DFT results

| compound | space group | theory | elastic constant C33 [GPa] | elastic constant C44 [GPa] | Poisson's ratio (Hill average) | longitudinal speed of sound in a polycrystal [km/s] | transverse speed of sound in a polycrystal [km/s] | elastic Debye temperature [K] | lab value |
|---|---|---|---|---|---|---|---|---|---|
| GeO2 | R32 | DFT-LDA | 165.4 | 28.23 | 0.310 | 4.878 | 2.559 | 325.2 | GeO2 (amorphous): Poisson's ratio 0.21, transverse speed of sound 2.21 km/s (290 K); GeO2 (rutile, P42/mnm): longitudinal speed of sound 8.56 km/s (298 K); GeO2 (tetragonal, P42/mnm): Debye temperature 870 K |